Relaxed structures from a DFT study of an O vacancy near the interface of amorphous La2O3 on amorphous SiO2

They can include metastable forms and reference structures, such as a clean host or a free molecule. Learned potentials proposed many of the starting structures, and made any amorphous part.

A periodic cell (La36O123Si35, charge +2), relaxed in r2SCAN:
194
Lattice="11 0 0 0 11 0 0 0 26.0342" pbc="T T T"
Si 1.368 3.847 0.043
O 4.555 5.754 0.02
La 4.906 10.44 -0.002
O 0.925 8.148 0.332
O 5.726 8.079 0.271
La 1.349 0.808 0.458
O 7.415 10.838 0.568
La 8.715 2.943 0.727
O 9.968 0.446 0.811
O 2.742 3.291 0.786
La 10.38 6.336 0.817
O 0.116 3.332 0.942
O 3.035 10.371 1.076
La 2.841 7.06 1.338
O 6.029 3.232 1.55
O 8.78 4.969 2.153
La 7.26 8.979 2.4
O 5.406 10.554 2.426
O 0.938 6.072 2.552
O 9.563 8.442 2.686
La 6.453 5.277 2.778
O 1.321 0.875 2.939
O 8.593 2.048 2.863
O 4.124 5.761 2.91
La 2.764 3.841 3.189
La 10.045 0.012 3.283
La 6.36 1.522 3.406
O 2.698 8.267 3.401
La 3.19 10.558 3.441
O 6.446 7.5 3.999
La 9.711 3.871 4.095
La 0.291 7.626 4.133
O 3.936 2.176 4.22
O 7.903 10.336 4.35
O 6.783 3.974 4.575
O 1.022 3.624 4.694
La 4.086 7.145 4.953
O 0.359 9.883 4.954
O 10.155 1.663 5.072
O 3.555 4.947 5.54
La 1.371 1.454 5.606
O 10.164 5.719 5.6
O 6.249 1.324 5.784
La 7.553 8.558 5.979
O 3.069 10.599 5.968
La 5.121 3.312 6.144
O 1.893 7.334 6.124
La 8.425 1.064 6.433
La 1.4 5.067 6.5
O 5.447 8.05 6.904
La 1.328 9.399 7.067
O 1.807 2.82 7.563
O 8.733 3.191 7.613
O 7.503 10.28 7.615
La 4.936 10.496 7.634
O 9.133 7.988 7.654
La 9.078 5.68 7.772
O 10.686 0.315 7.874
O 5.119 1.715 8.441
O 5.251 4.57 8.458
O 0.125 5.245 8.541
O 2.853 9.832 8.659
La 10.76 2.561 8.984
La 4.922 6.909 9.122
La 9.331 9.828 9.163
La 7.025 3.039 9.271
La 3.391 2.884 9.36
O 5.212 9.156 9.88
O 8.334 4.931 10.005
O 8.944 1.513 10.062
O 1.193 3.631 10.603
La 0.88 6.088 10.616
O 10.979 8.413 10.569
O 3.083 6.861 10.688
O 2.66 1.217 10.848
La 2.922 9.931 10.86
O 6.03 6.695 11.198
O 8.519 9.908 11.411
O 6.541 2.562 11.593
O 4.104 3.827 11.574
La 6.412 8.972 11.798
La 8.545 1.239 12.241
La 7.956 5.426 12.165
O 4.823 10.62 12.419
La 1.963 2.646 12.518
Si 5.355 3.242 12.453
La 4.192 6.134 12.731
O 10.508 6.258 12.722
La 10.228 8.798 12.728
O 0.033 1.451 13.008
O 1.602 9.659 13.023
O 1.825 5.137 13.097
O 8.882 3.454 13.234
O 5.914 4.544 13.228
O 4.615 2.131 13.419
O 8.107 7.662 13.365
Si 4.726 0.525 13.735
Si 0.499 5.657 13.874
O 5.608 7.738 13.903
O 9.459 10.736 14.01
Si 10.595 0.791 14.444
O 3.307 0.24 14.467
Si 2.062 10.183 14.477
O 6.091 0.331 14.617
Si 7.056 7.754 14.625
Si 9.454 3.519 14.742
O 10.767 4.505 14.752
O 0.922 6.889 14.892
O 0.846 0.033 15.178
O 9.946 2.057 15.277
O 2.554 8.887 15.334
O 3.481 6.315 15.386
O 7.31 9.14 15.432
O 8.255 4.085 15.686
O 7.378 6.557 15.668
Si 2.225 7.367 15.737
Si 6.675 10.531 15.924
O 5.618 4.729 16.178
Si 7.208 5.118 16.372
Si 4.205 5.389 16.584
O 7.791 0.4 16.703
O 3.082 4.281 16.945
O 5.413 10.271 16.898
O 2.07 7.332 17.345
O 0.943 2.878 17.741
O 4.456 6.402 17.82
O 7.577 5.158 17.959
Si 8.262 1.148 18.055
O 9.87 1.333 18.123
O 7.537 2.589 18.189
Si 2.362 3.512 18.179
Si 3.319 7.419 18.399
Si 5.167 9.879 18.443
O 3.899 8.9 18.52
O 3.393 2.356 18.626
Si 10.729 2.547 18.771
O 9.731 3.824 18.934
Si 8.109 3.94 18.891
O 6.516 9.158 19.028
O 4.823 0.216 19.287
O 7.843 0.345 19.384
O 1.964 4.517 19.394
Si 3.741 1.291 19.79
O 2.857 6.922 19.838
Si 7.588 9.894 20.006
O 0.349 2.166 20.229
O 9.028 9.182 20.244
O 2.402 0.514 20.258
O 7.559 4.065 20.408
Si 2.508 5.514 20.538
O 4.364 2.15 21.022
Si 1.078 0.985 21.077
O 3.848 4.816 21.107
O 0.335 8.195 21.204
O 0.011 10.788 21.176
Si 10.244 9.383 21.321
O 6.8 10.071 21.404
O 1.484 5.911 21.741
Si 4.371 3.514 21.882
Si 7.421 3.809 21.987
Si 1.336 7.462 22.247
O 2.867 8.066 22.258
O 5.851 3.819 22.426
O 1.621 1.5 22.518
O 8.011 2.362 22.467
O 8.117 5.008 22.804
O 9.547 9.355 22.773
Si 6.307 10.048 22.904
O 3.462 3.312 23.219
O 4.755 9.659 23.161
Si 3.873 8.322 23.473
O 6.398 0.518 23.582
Si 2.435 2.136 23.764
O 4.92 7.149 23.835
O 0.814 7.735 23.755
O 7.173 8.992 23.772
Si 7.575 1.627 23.854
Si 8.757 8.671 23.972
O 8.998 7.094 24.107
Si 8.307 5.629 24.278
O 8.825 0.841 24.547
O 1.318 2.894 24.699
O 3.365 1.276 24.778
O 0.965 10.303 24.758
O 7.009 2.674 24.922
O 3.035 8.607 24.852
Si 1.328 8.781 24.943
O 6.873 5.888 25.038
O 9.232 4.808 25.272
Si 5.543 6.798 25.318
O 9.189 9.298 25.402
La 4.887 3.488 25.628
O 1.412 5.424 25.877
Si 8.851 10.832 25.865

A periodic cell (La36O123Si35, charge -1, net moment 1 μB), relaxed in r2SCAN:
194
Lattice="11 0 0 0 11 0 0 0 26.0342" pbc="T T T"
Si 1.304 3.89 0.074
La 4.834 10.447 0.102
O 5.679 8.093 0.254
O 0.898 8.182 0.347
La 1.269 0.868 0.486
O 7.339 10.84 0.549
O 9.904 0.424 0.83
La 8.647 2.988 0.81
O 0.046 3.272 0.881
O 2.665 3.354 0.855
La 10.267 6.44 0.949
O 2.947 10.45 1.111
La 2.759 6.967 1.404
O 6.021 3.222 1.569
O 8.712 4.968 2.209
La 7.2 8.981 2.43
O 5.329 10.544 2.45
O 0.822 6.085 2.611
O 9.489 8.348 2.607
La 6.381 5.296 2.828
O 1.221 0.955 2.889
O 8.549 2.013 2.863
O 4.046 5.688 2.935
La 10.011 0.047 3.304
O 2.666 8.256 3.338
La 2.691 3.756 3.374
La 6.317 1.478 3.526
La 3.029 10.568 3.512
O 6.382 7.48 3.974
O 3.956 2.095 4.223
La 0.205 7.622 4.24
La 9.557 3.897 4.284
O 7.869 10.291 4.319
O 6.877 3.978 4.559
O 0.944 3.575 4.881
O 0.543 9.944 4.914
La 4.003 7.248 5.013
O 10.035 1.625 5.076
O 3.569 4.936 5.604
O 10.033 5.743 5.629
La 1.121 1.424 5.854
O 6.304 1.369 5.854
O 3.385 9.995 5.892
O 1.77 7.311 5.981
La 7.558 8.52 5.988
La 5.286 3.495 6.26
La 8.463 1.052 6.623
La 1.408 5.097 6.684
O 5.482 8.02 6.89
La 1.507 9.379 7.115
O 9.324 8.052 7.426
O 8.788 3.228 7.515
O 10.692 0.186 7.63
La 5.004 10.503 7.609
O 1.483 2.776 7.691
O 7.481 10.201 7.652
La 8.893 5.736 7.843
O 6.367 5.006 8.035
O 5.1 2.006 8.307
O 0.005 5.261 8.617
O 2.845 10.806 8.617
La 5.007 6.808 8.971
La 9.449 9.731 9.095
La 10.566 2.89 9.197
La 7.018 3.046 9.266
La 3.074 2.251 9.383
O 5.06 9.09 9.711
O 8.846 1.388 9.884
O 8.689 4.47 10.158
La 1.153 6.087 10.512
O 0.381 8.767 10.459
O 1.236 3.612 10.716
La 2.776 9.71 10.776
O 6.088 6.55 11.147
O 3.159 7.131 11.088
O 2.575 1.018 11.224
O 4.149 3.676 11.441
O 8.563 9.919 11.367
O 6.531 2.343 11.53
La 6.455 8.85 11.574
La 8.563 1.181 12.126
La 8.087 5.439 12.075
Si 5.382 3.126 12.352
O 4.915 10.492 12.361
La 10.29 8.794 12.585
La 2.018 2.636 12.65
La 4.3 6.08 12.749
O 10.686 6.294 12.673
O 10.992 1.481 12.957
O 5.999 4.408 13.117
O 1.603 9.585 13.068
O 8.853 3.414 13.218
O 1.96 5.094 13.223
O 4.645 2.045 13.374
O 8.206 7.682 13.35
Si 4.78 0.43 13.64
Si 0.587 5.651 13.862
O 5.699 7.748 13.853
O 9.519 10.686 13.994
O 3.398 0.137 14.443
Si 10.609 0.795 14.386
Si 2.087 10.175 14.472
O 6.136 0.293 14.574
Si 7.139 7.774 14.572
Si 9.466 3.498 14.693
O 10.77 4.498 14.684
O 0.952 6.835 14.966
O 0.922 0.138 15.126
O 9.967 2.048 15.263
O 3.546 6.382 15.433
O 2.5 8.919 15.435
O 7.361 9.119 15.467
O 7.436 6.561 15.63
O 8.302 4.076 15.695
Si 2.238 7.375 15.772
Si 6.713 10.523 15.881
O 5.658 4.76 16.173
Si 7.261 5.134 16.336
Si 4.255 5.426 16.593
O 7.81 0.415 16.683
O 5.454 10.283 16.882
O 3.128 4.311 16.951
O 2.102 7.305 17.392
O 0.98 2.898 17.733
O 7.613 5.184 17.94
O 4.506 6.399 17.868
Si 8.283 1.17 18.02
O 9.894 1.35 18.116
O 7.568 2.615 18.169
Si 2.383 3.562 18.177
Si 3.361 7.423 18.418
Si 5.187 9.903 18.418
O 3.928 8.913 18.511
O 3.406 2.413 18.663
Si 10.757 2.566 18.75
O 9.768 3.849 18.903
Si 8.144 3.966 18.867
O 6.525 9.191 19.042
O 4.821 0.244 19.252
O 7.853 0.385 19.359
O 1.95 4.585 19.369
Si 3.758 1.317 19.795
O 2.911 6.954 19.873
Si 7.585 9.952 20.013
O 0.369 2.192 20.216
O 2.417 0.543 20.266
O 9.023 9.236 20.256
O 7.625 4.08 20.397
Si 2.505 5.548 20.542
O 4.4 2.15 21.032
Si 1.093 1.021 21.086
O 3.819 4.799 21.096
O 0.3 8.221 21.219
O 0.029 10.821 21.178
Si 10.235 9.431 21.341
O 6.79 10.162 21.398
O 1.473 5.95 21.735
Si 4.389 3.523 21.884
Si 7.45 3.827 21.98
Si 1.31 7.497 22.266
O 2.825 8.124 22.253
O 5.873 3.879 22.361
O 1.629 1.553 22.52
O 7.999 2.37 22.47
O 8.153 5.007 22.809
O 9.527 9.432 22.781
Si 6.27 10.11 22.896
O 4.718 9.705 23.098
O 3.498 3.322 23.221
Si 3.834 8.388 23.471
O 6.35 0.573 23.576
O 7.138 9.035 23.731
Si 2.436 2.185 23.786
O 4.86 7.198 23.819
O 0.795 7.761 23.77
Si 7.536 1.667 23.875
O 8.965 7.136 24.01
Si 8.718 8.711 23.955
Si 8.291 5.675 24.279
O 8.773 0.854 24.558
O 1.334 2.986 24.682
O 0.908 10.332 24.748
O 3.336 1.314 24.805
O 3.005 8.685 24.844
O 6.966 2.732 24.912
O 6.836 5.958 24.971
Si 1.295 8.822 24.971
O 9.182 4.899 25.325
Si 5.492 6.822 25.298
O 9.127 9.309 25.396
La 4.826 3.468 25.748
O 1.306 5.465 25.928
Si 8.784 10.842 25.88
O 4.521 5.757 26.019

A periodic cell (La36O123Si35, charge +2), relaxed in r2SCAN:
194
Lattice="11 0 0 0 11 0 0 0 26.0342" pbc="T T T"
La 4.858 10.522 0.057
O 5.807 8.202 0.315
La 1.316 0.807 0.417
O 4.698 5.86 0.38
O 0.878 8.089 0.358
O 7.371 10.926 0.582
O 2.751 3.25 0.708
O 9.925 0.515 0.832
La 8.623 2.985 0.787
La 10.421 6.178 0.751
O 0.118 3.483 0.885
O 2.959 10.343 1.125
La 2.784 7.135 1.462
O 5.981 3.304 1.556
O 8.716 5.039 2.156
O 0.915 6.11 2.549
La 7.23 9.16 2.482
O 5.33 10.721 2.477
La 6.278 5.414 2.774
O 1.349 1.145 2.855
O 8.516 2.123 2.899
O 9.523 8.737 2.953
La 2.481 3.81 3.082
La 10.064 0.184 3.311
O 3.969 5.636 3.391
O 2.638 8.328 3.4
La 6.329 1.644 3.516
La 3.061 10.619 3.486
O 6.348 7.626 3.974
La 9.488 4.081 4.247
La 0.257 7.716 4.157
O 7.873 10.541 4.42
O 6.812 4.106 4.533
O 3.604 2.444 4.574
O 0.956 3.907 4.814
O 0.661 10.16 4.901
O 10.164 1.845 5.025
La 4.051 7.453 5.181
La 1.334 1.739 5.639
O 9.931 5.977 5.591
O 6.255 1.557 5.843
O 3.514 10 5.871
La 7.664 8.587 5.977
O 1.701 7.541 6.123
La 5.189 3.637 6.245
La 8.466 1.146 6.426
La 1.413 5.269 6.686
O 3.783 5.614 6.87
O 5.61 8.171 6.911
La 1.478 9.667 7.017
O 8.851 3.237 7.54
O 1.664 2.935 7.596
O 7.544 10.376 7.601
La 5.084 10.575 7.601
O 10.713 0.374 7.725
La 8.878 5.717 7.843
O 9.042 8.036 7.786
O 6.478 5.015 8.056
O 5.122 2.152 8.312
O 0.091 5.295 8.577
O 2.889 10.85 8.615
La 4.989 6.75 8.823
La 10.647 2.758 9.038
La 9.436 9.925 9.127
La 7.091 3.059 9.264
La 3.097 2.227 9.376
O 4.989 9.078 9.703
O 8.928 1.416 9.978
O 8.708 4.668 10.171
O 0.313 8.666 10.51
La 0.959 5.982 10.616
O 3.111 6.795 10.605
O 1.218 3.549 10.655
La 2.753 9.757 10.782
O 6.13 6.577 11.028
O 2.52 0.982 11.2
O 8.524 9.83 11.329
O 4.128 3.637 11.352
O 6.54 2.35 11.517
La 6.38 8.861 11.58
La 8.549 1.162 12.192
La 8.017 5.364 12.175
Si 5.337 3.088 12.301
O 4.811 10.451 12.366
La 1.957 2.611 12.64
La 4.256 6.038 12.57
O 10.567 6.268 12.7
La 10.271 8.795 12.655
O 0.005 1.401 12.994
O 1.624 9.525 13.039
O 5.9 4.404 13.063
O 1.883 5.142 13.063
O 8.852 3.356 13.229
O 4.588 2.016 13.309
O 8.144 7.654 13.278
Si 4.716 0.409 13.646
O 5.644 7.656 13.743
Si 0.544 5.632 13.847
O 9.464 10.661 13.99
O 3.322 0.152 14.435
Si 10.591 0.727 14.426
Si 7.07 7.721 14.514
Si 2.077 10.103 14.471
O 6.076 0.276 14.559
O 10.815 4.409 14.637
Si 9.478 3.447 14.71
O 0.941 6.804 14.927
O 0.858 10.98 15.143
O 9.961 1.993 15.277
O 3.525 6.277 15.371
O 2.554 8.836 15.375
O 7.271 9.084 15.374
O 7.387 6.502 15.549
O 8.318 4.065 15.671
Si 2.255 7.301 15.742
Si 6.657 10.484 15.871
O 5.65 4.684 16.136
Si 7.238 5.092 16.318
Si 4.235 5.337 16.557
O 7.764 0.356 16.677
O 3.109 4.222 16.912
O 5.408 10.217 16.863
O 2.1 7.243 17.352
O 0.952 2.832 17.704
O 4.484 6.321 17.822
O 7.596 5.137 17.912
Si 8.247 1.109 18.027
O 9.858 1.294 18.089
O 7.535 2.559 18.175
Si 2.361 3.486 18.15
Si 3.352 7.348 18.397
Si 5.172 9.833 18.41
O 3.922 8.834 18.499
O 3.386 2.344 18.647
Si 10.729 2.505 18.726
O 9.741 3.79 18.887
Si 8.12 3.918 18.853
O 6.524 9.13 19.014
O 4.811 0.175 19.244
O 1.934 4.52 19.335
O 7.846 0.312 19.37
Si 3.736 1.243 19.774
O 2.895 6.884 19.852
Si 7.574 9.871 20.012
O 2.393 0.463 20.233
O 0.349 2.126 20.187
O 9.009 9.157 20.293
O 7.597 4.069 20.383
Si 2.48 5.476 20.515
Si 1.072 0.951 21.046
O 4.369 2.072 21.027
O 3.786 4.723 21.089
O 0.345 8.185 21.237
O 10.994 10.769 21.184
Si 10.238 9.36 21.354
O 6.754 10.05 21.396
O 1.46 5.88 21.721
Si 4.364 3.45 21.863
Si 7.414 3.838 21.963
Si 1.335 7.419 22.269
O 2.878 7.989 22.323
O 5.84 3.823 22.369
O 1.628 1.477 22.482
O 8.002 2.406 22.492
O 8.047 5.075 22.79
O 9.567 9.326 22.82
Si 6.292 10.022 22.909
O 3.502 3.244 23.234
O 4.754 9.598 23.214
O 6.393 0.503 23.564
Si 3.851 8.284 23.559
Si 2.438 2.086 23.739
O 0.802 7.677 23.781
O 7.17 8.96 23.755
Si 7.54 1.643 23.855
O 4.841 7.09 24.018
Si 8.748 8.678 24.02
O 8.983 7.098 24.211
Si 8.261 5.636 24.286
O 8.8 0.88 24.556
O 1.307 2.872 24.644
O 3.308 1.188 24.767
O 0.88 10.247 24.788
O 6.931 2.664 24.93
O 2.988 8.619 24.908
Si 1.284 8.736 24.972
O 6.841 5.884 25.089
O 9.183 4.747 25.222
O 9.133 9.347 25.444
Si 5.576 6.862 25.473
La 4.899 3.606 25.637
O 1.532 5.427 25.809
Si 8.809 10.889 25.884
Si 1.4 3.851 25.99

A periodic cell (La36O123Si35), relaxed in r2SCAN:
194
Lattice="11 0 0 0 11 0 0 0 26.0342" pbc="T T T"
Si 1.304 3.888 0.079
La 4.858 10.451 0.063
O 5.677 8.093 0.263
O 0.891 8.19 0.326
La 1.285 0.852 0.468
O 7.353 10.835 0.554
O 9.912 0.442 0.816
La 8.652 2.983 0.779
O 2.674 3.361 0.849
O 0.05 3.288 0.91
La 10.277 6.44 0.889
O 2.975 10.43 1.088
La 2.763 7.018 1.373
O 5.995 3.26 1.578
O 8.722 4.997 2.171
O 5.346 10.579 2.449
La 7.208 9.019 2.464
O 0.821 6.093 2.585
O 9.504 8.425 2.624
La 6.405 5.33 2.82
O 1.222 0.907 2.885
O 8.54 2.037 2.857
O 4.073 5.77 2.923
La 10.013 0.052 3.281
La 2.738 3.832 3.336
O 2.632 8.28 3.349
La 6.293 1.548 3.494
La 3.08 10.594 3.476
O 6.397 7.51 4.016
O 3.905 2.107 4.202
La 9.647 3.94 4.172
La 0.233 7.65 4.194
O 7.891 10.315 4.382
O 6.854 3.995 4.551
O 0.981 3.634 4.829
O 10.092 1.688 5.031
La 4.005 7.262 4.996
O 0.473 9.955 4.983
O 3.578 4.972 5.568
O 10.004 5.778 5.607
La 1.191 1.483 5.749
O 6.248 1.391 5.838
O 3.354 10.103 5.892
O 1.765 7.356 6.011
La 7.549 8.505 6.035
La 5.278 3.518 6.269
La 8.44 1.052 6.479
La 1.431 5.133 6.682
O 5.456 8.074 6.903
La 1.513 9.446 7.083
O 1.552 2.771 7.635
O 8.758 3.142 7.583
O 7.497 10.271 7.634
La 5.013 10.55 7.606
O 10.672 0.27 7.7
O 9.084 7.961 7.728
La 8.874 5.638 7.793
O 6.358 4.995 8.023
O 5.121 2.009 8.339
O 0 5.199 8.605
O 2.857 10.775 8.652
La 5.055 6.82 8.962
La 10.611 2.781 9.115
La 9.433 9.84 9.113
La 7.035 3.026 9.304
La 3.086 2.251 9.389
O 5.066 9.1 9.736
O 8.901 1.379 10.008
O 8.606 4.603 10.17
La 1.167 6.019 10.506
O 0.315 8.645 10.503
O 1.227 3.569 10.688
La 2.781 9.714 10.808
O 6.171 6.593 11.145
O 3.174 7.136 11.092
O 2.554 1.01 11.222
O 4.143 3.662 11.435
O 8.546 9.801 11.354
O 6.521 2.305 11.564
La 6.39 8.873 11.645
La 8.547 1.134 12.2
La 8.051 5.374 12.17
Si 5.359 3.098 12.36
O 4.819 10.473 12.399
La 1.982 2.617 12.649
La 10.313 8.772 12.638
La 4.282 6.068 12.748
O 10.623 6.265 12.66
O 10.991 1.435 13.009
O 5.977 4.388 13.117
O 1.594 9.607 13.079
O 8.835 3.346 13.247
O 1.924 5.099 13.15
O 8.189 7.663 13.344
O 4.607 2.036 13.386
Si 4.735 0.424 13.677
Si 0.557 5.63 13.831
O 5.684 7.718 13.864
O 9.503 10.653 14.024
Si 10.601 0.754 14.439
O 3.364 0.149 14.501
Si 2.075 10.155 14.505
O 6.12 0.27 14.562
Si 7.13 7.754 14.579
Si 9.467 3.458 14.717
O 10.778 4.451 14.652
O 0.934 6.816 14.927
O 0.89 0.07 15.187
O 9.96 2.015 15.302
O 3.521 6.324 15.405
O 2.514 8.87 15.41
O 7.345 9.107 15.46
O 7.436 6.54 15.624
O 8.309 4.071 15.698
Si 2.226 7.331 15.751
Si 6.7 10.512 15.885
O 5.656 4.737 16.158
Si 7.254 5.117 16.343
Si 4.243 5.388 16.581
O 7.8 0.41 16.671
O 3.125 4.269 16.944
O 5.442 10.281 16.882
O 2.085 7.264 17.367
O 0.961 2.88 17.729
O 4.492 6.38 17.839
O 7.599 5.171 17.942
Si 8.266 1.157 18.021
O 9.876 1.332 18.127
O 7.553 2.604 18.167
Si 2.37 3.532 18.174
Si 3.345 7.4 18.395
Si 5.168 9.883 18.416
O 3.907 8.892 18.476
O 3.385 2.381 18.665
Si 10.742 2.551 18.754
O 9.752 3.834 18.907
Si 8.13 3.951 18.872
O 6.504 9.165 19.036
O 4.798 0.214 19.262
O 7.821 0.363 19.349
O 1.942 4.567 19.357
Si 3.738 1.291 19.803
O 2.903 6.936 19.852
Si 7.57 9.926 20.002
O 0.36 2.183 20.217
O 9.015 9.222 20.239
O 2.398 0.52 20.28
O 7.602 4.072 20.396
Si 2.497 5.532 20.528
O 4.38 2.131 21.037
Si 1.075 1.01 21.092
O 3.812 4.785 21.084
O 0.304 8.22 21.2
O 0.002 10.818 21.184
Si 10.224 9.417 21.326
O 6.786 10.131 21.395
O 1.467 5.942 21.72
Si 4.37 3.51 21.88
Si 7.428 3.827 21.979
Si 1.31 7.491 22.245
O 2.831 8.107 22.243
O 5.853 3.86 22.371
O 1.609 1.547 22.526
O 7.994 2.378 22.475
O 8.118 5.019 22.804
O 9.514 9.397 22.767
Si 6.268 10.099 22.892
O 4.715 9.701 23.106
O 3.474 3.325 23.218
Si 3.837 8.374 23.46
O 6.348 0.566 23.567
O 0.79 7.76 23.749
O 7.133 9.037 23.75
Si 2.421 2.181 23.784
O 4.877 7.197 23.815
Si 7.531 1.661 23.869
Si 8.713 8.704 23.959
O 8.95 7.128 24.051
Si 8.272 5.663 24.28
O 8.771 0.854 24.552
O 1.319 2.969 24.698
O 0.919 10.335 24.732
O 3.333 1.315 24.802
O 3.002 8.665 24.834
O 6.956 2.714 24.92
Si 1.294 8.82 24.943
O 6.824 5.932 25.001
O 9.182 4.872 25.303
Si 5.489 6.824 25.303
O 9.144 9.314 25.39
La 4.823 3.492 25.718
O 1.306 5.463 25.919
Si 8.793 10.843 25.872
O 4.494 5.772 26.013

A periodic cell (La36O123Si35, charge +1, net moment 1 μB), relaxed in r2SCAN:
194
Lattice="11 0 0 0 11 0 0 0 26.0342" pbc="T T T"
O 4.52 5.787 0.029
La 4.894 10.46 0.024
Si 1.342 3.871 0.08
O 5.707 8.104 0.276
O 0.902 8.181 0.313
La 1.319 0.823 0.46
O 7.387 10.834 0.556
O 9.941 0.45 0.817
La 8.686 2.971 0.768
O 2.714 3.326 0.835
O 0.087 3.308 0.937
La 10.333 6.403 0.866
O 3.011 10.381 1.074
La 2.792 7.094 1.373
O 6.012 3.289 1.573
O 8.758 5.005 2.172
O 5.382 10.617 2.438
La 7.236 9.046 2.468
O 0.876 6.135 2.583
O 9.539 8.476 2.689
La 6.435 5.357 2.779
O 1.265 0.873 2.908
O 8.556 2.051 2.871
O 4.098 5.814 2.945
La 10.031 0.047 3.288
La 2.764 3.893 3.271
O 2.641 8.311 3.404
La 3.157 10.61 3.447
La 6.306 1.597 3.474
O 6.403 7.536 4.028
O 3.903 2.18 4.197
La 9.66 3.941 4.158
La 0.248 7.662 4.215
O 7.887 10.341 4.401
O 6.858 4.029 4.534
O 1.012 3.694 4.768
O 10.157 1.712 5.031
La 4.016 7.235 4.993
O 0.368 9.937 5.043
La 1.319 1.541 5.629
O 3.573 5.012 5.623
O 10.066 5.779 5.635
O 6.246 1.414 5.838
O 3.201 10.446 5.922
La 7.491 8.529 6.046
O 1.806 7.423 6.151
La 5.287 3.533 6.253
La 8.461 1.038 6.426
La 1.387 5.131 6.653
O 5.352 8.169 6.888
La 1.44 9.555 7.094
O 1.58 2.774 7.586
O 8.738 3.116 7.585
O 7.464 10.313 7.631
La 4.985 10.626 7.584
O 10.637 0.271 7.793
La 8.852 5.615 7.803
O 8.915 7.925 7.809
O 6.332 5.019 8.027
O 5.085 2.041 8.341
O 0.004 5.186 8.598
O 2.859 10.756 8.723
La 4.997 6.843 9.002
La 10.607 2.693 9.054
La 9.359 9.841 9.142
La 7.029 3.019 9.305
La 3.056 2.236 9.401
O 5.066 9.087 9.767
O 8.881 1.389 10.032
O 8.575 4.636 10.161
La 1.067 5.963 10.536
O 0.286 8.618 10.511
O 1.187 3.528 10.674
La 2.77 9.733 10.842
O 3.16 7.024 10.886
O 6.141 6.615 11.098
O 2.534 1.005 11.245
O 4.119 3.658 11.4
O 8.526 9.812 11.377
O 6.505 2.316 11.565
La 6.38 8.892 11.674
La 8.534 1.15 12.228
La 8.023 5.371 12.175
Si 5.326 3.1 12.342
O 4.788 10.473 12.415
La 1.946 2.612 12.663
La 4.252 6.063 12.695
O 10.591 6.249 12.658
La 10.291 8.771 12.654
O 10.983 1.412 13.024
O 5.926 4.406 13.091
O 1.901 5.123 13.094
O 1.588 9.584 13.085
O 8.834 3.36 13.248
O 8.165 7.651 13.338
O 4.572 2.046 13.372
Si 4.706 0.437 13.688
Si 0.545 5.628 13.825
O 5.662 7.682 13.835
O 9.477 10.647 14.031
O 3.328 0.165 14.502
Si 10.582 0.736 14.457
Si 2.062 10.14 14.515
O 6.091 0.295 14.569
O 10.803 4.425 14.639
Si 7.101 7.742 14.575
Si 9.469 3.46 14.722
O 0.932 6.814 14.909
O 0.862 0.032 15.198
O 9.944 2.009 15.302
O 3.511 6.294 15.381
O 2.529 8.851 15.398
O 7.3 9.114 15.421
O 7.412 6.545 15.632
O 8.32 4.091 15.692
Si 2.23 7.313 15.743
Si 6.679 10.52 15.884
O 5.657 4.718 16.146
Si 7.248 5.116 16.35
Si 4.24 5.365 16.567
O 7.795 0.403 16.664
O 3.124 4.247 16.933
O 5.431 10.282 16.887
O 2.086 7.247 17.355
O 0.96 2.866 17.726
O 4.492 6.366 17.816
O 7.594 5.162 17.945
Si 8.263 1.147 18.02
O 9.873 1.324 18.12
O 7.55 2.595 18.167
Si 2.373 3.511 18.17
Si 3.349 7.384 18.384
Si 5.167 9.87 18.421
O 3.909 8.876 18.466
O 3.39 2.359 18.659
Si 10.74 2.54 18.753
O 9.749 3.824 18.905
Si 8.127 3.942 18.875
O 6.508 9.15 19.032
O 4.799 0.193 19.277
O 7.822 0.347 19.343
O 1.955 4.546 19.354
Si 3.738 1.276 19.805
O 2.911 6.918 19.842
Si 7.579 9.907 19.995
O 0.358 2.174 20.216
O 9.026 9.207 20.232
O 2.396 0.509 20.282
O 7.6 4.067 20.401
Si 2.506 5.516 20.521
O 4.379 2.12 21.039
Si 1.073 1.002 21.091
O 3.822 4.776 21.088
O 0.33 8.218 21.188
O -0.001 10.812 21.191
Si 10.236 9.402 21.318
O 6.802 10.106 21.395
O 1.476 5.929 21.713
Si 4.375 3.498 21.88
Si 7.431 3.823 21.982
Si 1.33 7.479 22.231
O 2.859 8.081 22.243
O 5.857 3.841 22.386
O 1.61 1.54 22.526
O 8.008 2.378 22.48
O 8.111 5.021 22.814
O 9.531 9.362 22.763
Si 6.293 10.078 22.892
O 4.74 9.681 23.126
O 3.481 3.314 23.225
Si 3.86 8.35 23.463
O 6.377 0.545 23.571
O 0.805 7.751 23.737
Si 2.431 2.163 23.78
O 4.901 7.177 23.837
O 7.156 9.02 23.761
Si 7.553 1.65 23.868
Si 8.736 8.688 23.967
O 8.968 7.112 24.095
Si 8.283 5.647 24.292
O 8.801 0.856 24.553
O 1.329 2.944 24.709
O 0.941 10.326 24.731
O 3.345 1.293 24.796
O 3.016 8.643 24.833
O 6.975 2.692 24.932
Si 1.31 8.807 24.926
O 6.84 5.909 25.036
O 9.203 4.843 25.3
Si 5.514 6.824 25.327
O 9.177 9.314 25.391
La 4.855 3.514 25.683
O 1.366 5.45 25.928
Si 8.826 10.842 25.868
